DFT results

4H-silicon carbide, point defect Ir_Si, 4H polytype, charge -1, spin 1, on the hexagonal site of Si, about Cs symmetry, nucleus: C with 4 Si at 1.88 to 1.90 Å, 4.75 Å from the atom with the most spin by PBEsol on HSE06 geometries (remark: the ground state is unsure) => isotropic ¹³C hyperfine coupling constant 10.9 MHz, ¹³C anisotropic hyperfine parameter b (A∥ = a + 2b) 1.08 MHz, net spin within the atom's Voronoi cell 0.024 electrons
amorphous In-Zn oxide (In:Zn = 1:1), O atom (neighbours Zn at 1.95 Å (which has 4 O), Zn at 1.98 Å (4 O), In at 2.17 Å (5 O), In at 2.21 Å (6 O)), defect-free, quenched sample 7, 1 eV broadening, energy scale calibrated to ZnO's measured peak by r2SCAN with half a core hole (remark: such values missed their lab check; a learned potential made the glass) => oxygen K-edge photoabsorption onset (defined by σ reaching 0.25 Mb) 531.58 eV, spectral centroid E_c of the oxygen K-edge absorption in the range 528 to 548 eV 538.57 eV, O K-edge XANES peak energy (peak 1 of 3) 534.2 eV, energy of the 2nd of 3 maxima in the oxygen K-edge X-ray absorption spectrum 537.6 eV, energy of the 3rd of 3 absorption maxima at the oxygen K edge 541.7 eV